Simulation summary

* rhombohedral InAl4P4As (R3m), neutral antisite indium on the aluminum sublattice (site 2 of 4), calculated in a cell of 40 atoms: r2SCAN meta-GGA theoretical largest energy gap near the Fermi level 1.563 eV, theoretical highest occupied to lowest unoccupied eigenvalue gap 1.563 eV
* VFe3 (Fmmm): r2SCAN meta-GGA (remark: doubtful) theoretical energy gap 0.00 eV
* Zn2Sn2GeO8 (C2/m): AM05 (remark: doubtful) hole eff. mass (directional harmonic avg.) 3.711 mₑ
* hexagonal SbSeCl (P6_3mc), sheet, 1 ML: HSE06+D3 mean nearest-neighbour distance 2.791 angstrom, thickness between the outermost atoms 3.213 angstrom, length of lattice vector a 3.979 angstrom
* monoclinic barium strontium tin antimonide Ba2SrSn2Sb4(010) (C2/m), 10.7 Å slab: r²SCAN+rVV10 electron affinity χ 3.19 eV
* brownmillerite dicalcium aluminate, calcium-site tantalum, 1/8 substitution: DFT (PBEsol) net spin magnetic moment per cell 1 μB, maximum atom-resolved spin moment 0.376 μB
* orthorhombic titanium nickel carbide Ti4NiC2 (Cmcm), nickel-site aluminum, 1/6 substitution: MACE-MPA-0 (machine-learned potential) energy of substitution 0.25 eV
* infinite-layer SrCuO2, copper-site chromium, 1/8 substitution: r2SCAN meta-GGA electronic density of states near the Fermi level (within about 0.4 eV) 0.139 states/eV per atom, DOS spin polarization near EF 33.14 %, net spin magnetic moment per cell 4.495 μB, maximum atom-resolved spin moment 2.845 μB